Simulation summary

formula, space group, functional, DOS(EF) [per eV per atom]
ZrTa2Sn, Cmcm, DFT (r2SCAN), 0.59
Np2Rb3S6Zr, C2/m, r²SCAN+rVV10, 0.30